First-principles data

Lu$_2$GaSbO$_7$ in #74
functional: r2SCAN
energy above the hull (EAH): 12 meV atom⁻¹
crystal binding energy relative to isolated atoms: 5.86 eV/atom
theoretical density: 8.45 g/cm3
E$_{form}$ (SOC): -2.770 eV/atom

Y$_2$HfO$_5$ in #62
functional: r2SCAN
energy above the hull (EAH): 72 meV atom⁻¹
crystal binding energy relative to isolated atoms: 7.40 eV/atom
theoretical density: 6.39 g/cm3
E$_{form}$ (SOC): -3.802 eV/atom

Y$_3$ScIn$_{12}$ in #123
functional: r2SCAN
density of electronic states at ε$_F$: 0.48 per eV per atom

BaAu in #63
functional: r2SCAN
average Bader volume of Ba: 30.0 Å3
average Bader volume of Au: 37.5 Å3